First-principles data

rhombohedral CoPt2Al4 in R-3m, (0001) facet, 20.3 Å film by HSE06 hybrid DFT => calculated bandgap 0.00 eV
rhombohedral Pd2NiGe4 in R-3m, (11-20) facet, 5.8 Å film by HSE06 hybrid DFT => calculated bandgap 0.00 eV
NaAcTe2, (11-20) film, about 9 Å thick ({110} on the underlying cubic axes) by HSE06 hybrid DFT => calculated bandgap 2.37 eV
rhombohedral Sr2SbBr in R-3m by LAK => calculated bandgap 1.49 eV
orthorhombic Pd8Zn2As in Immm by HSE06 hybrid DFT => calculated bandgap 0.00 eV
trigonal Ba2SeH2 in P-3m1, (10-11) facet, 17.3 Å film by r2SCAN meta-GGA => calculated bandgap 2.45 eV
trigonal LaScCu3Ni in P3m1 by DFT (PBEsol) => calculated bandgap 0.00 eV
eta-uranic oxide by PBEsol+U => calculated bandgap 2.91 eV [experiment: UO3 (phase not stated): band gap 2.3 eV]
NbRh2Zn in I4/mmm, (100) surface, 4.0 Å film by DFT (PBEsol) => calculated bandgap 0.00 eV
tetragonal Y5SnS4 in I4/m, (100) facet, 13.3 Å film by HSE12s => calculated bandgap 0.00 eV
tetragonal LiAg3Pb4Te4F4 in I-42m by HSE12 => calculated bandgap 1.77 eV
monoclinic Cs4Co2SeS3F2 in Cm by GW (G0W0@PBEsol) => calculated bandgap 1.29 eV
monoclinic YbH2O2Cl in P21/m, (010) facet, 7.0 Å film by HSE06 hybrid DFT (remark: doubtful; 4f levels left out) => calculated bandgap 5.99 eV
Pd7Cu5, (100)-oriented slab, about 7 Å thick ({10-10} on the underlying hexagonal axes), with Zn for the outermost Cu by DFT-LDA => calculated bandgap 0.00 eV
marrite (AgPbAsS3), (001) facet, 3.6 Å film by HSE06 hybrid DFT => calculated bandgap 2.37 eV
tetragonal Zr4TiZn in P4/mmm, (110) facet, 8.7 Å film by r2SCAN meta-GGA => calculated bandgap 0.00 eV